Calculated properties

According to r2SCAN, Nb5CN4 [R-3m, #166] (under 20 GPa pressure) has a density of electronic states g(E) within roughly 0.2 eV on either side of the Fermi level of 0.386 states/eV per atom. At the r²SCAN+SOC level, YCd2Al2 [I4/mmm] shows an atomic volume of 22 Å3/atom.